Computed values

Heusler ScPd2In (Fm-3m) | anisotropic Eliashberg theory in r2SCAN | superconducting temperature by anisotropic Eliashberg theory in r2SCAN, with any correction for spin-orbit coupling 0.5 K
Li2BaMg10 (Fmmm) | anisotropic Eliashberg theory in r2SCAN | superconducting temperature by anisotropic Eliashberg theory in r2SCAN, with any correction for spin-orbit coupling 0.2 K